When rhenium nickel phosphide (ReNiP) in #189 is calculated with PET-OMat-S (machine-learned potential) (remark: without LO-TO splitting), the highest-frequency Γ mode without LO–TO splitting is 435 cm-1.